crystal; symmetry; system; method; surface energy γ [J m⁻²]
monoclinic Ga2SrSi2O8(010) surface; P2_1/c; outermost layer O (out of 3 O), subsurface GaSiO2, 2 O (out of 3 O) and O; r²SCAN; 1.1